Computed values

1. chalcopyrite CuGaSe2 [No. 122]: PBE0 calculated band-gap energy 2.0 eV; vs measured: band gap 1.68 eV (bulk)